First-principles data

According to DFT-PBEsol, trigonal Ni2TeSe3S3 (P-31m, #162) (m/n superlattice, m = 2, n = 2) has a formation energy from the elements of -0.2 eV per atom.
At the optB88-vdW level, tetragonal CrMoB (P4/mbm, #127) (m/n superlattice, m = 1, n = 1) (remark: doubtful: it includes the strain energy of another functional's geometry) shows a formation energy from the elements of -0.3 eV per atom.
At the DFT-PBEsol level, orthorhombic In2S (Cmcm, #63) shows a formation energy from the elements of -0.3 eV per atom.
At the DFT-PBEsol level, tetragonal NbRu shows a formation energy from the elements of -0.2 eV per atom.
At the DFT-PBEsol level, orthorhombic LaSO (Cmce, #64) shows a formation energy from the elements of -2.7 eV per atom.
At the hybrid DFT (HSE06) level, tetragonal Y2FeAu (P4/mmm, #123) (remark: doubtful: it includes the strain energy of another functional's geometry) shows a formation energy from the elements of -0.3 eV per atom.
According to hybrid DFT (HSE06), tetragonal Pt3Mg2In (P4/mmm, #123) has a formation energy from the elements of -0.8 eV per atom.
At the PET-OMat-S (machine-learned potential) level, monoclinic CsRbCaMgSb2 (Pm, #6) (m/n superlattice, m = 2, n = 2) shows a formation energy from the elements of -0.7 eV per atom.